Simulation summary

When the (001) surface plane of Ba₂Cu(BO₃)₂ (C2/m) (Ba termination above 2 O, from the bulk band edges) is calculated with DFT (r2SCAN), the conduction band minimum below the vacuum level is 2.01 eV.
When the (100) surface plane of Ba₂In₅P₅ (Pnma) (Ba termination above Ba and P, from the bulk band edges) is calculated with r²SCAN+rVV10, the conduction band minimum below the vacuum level is 1.62 eV.
When the (111) surface of BaCuTaS4 (P21/m) (ending in CuS over S and S, from the bulk band edges) is calculated with r²SCAN+rVV10, the conduction band minimum below the vacuum level is 3.96 eV.
When the (001) surface of Ba2VS4 (P21/m) (ending in Ba over S, from the bulk band edges) is calculated with hybrid DFT (HSE06), the conduction band minimum below the vacuum level is 2.84 eV.
We ran r²SCAN+U on the (013) surface plane of MgAlCrO₄ spinel (Imma) (half a layer of Cr termination above 2 O, from the bulk band edges) and found that its conduction band minimum below the vacuum level is 2.22 eV.
When the (011) surface plane of Nb₂Te₃O₁₁ (P2₁2₁2) (O (out of TeO₂) termination above O, O, Te, O, TeO (out of TeO₂) and O, from the bulk band edges) is calculated with DFT (r2SCAN), the conduction band minimum below the vacuum level is 4.35 eV.
When the (100) surface of double perovskite Sr2AlTaO6 (Fm-3m) (ending in Sr2O2 over AlTaO4, from the bulk band edges) is calculated with DFT (r2SCAN), the conduction band minimum below the vacuum level is -0.02 eV.
We ran DFT (r2SCAN) on the (101) surface of HoPO4 (I41/amd) (ending in Ho over 2 O, from the bulk band edges) (remark: 4f levels left out) and found that its conduction band minimum below the vacuum level is -1.29 eV.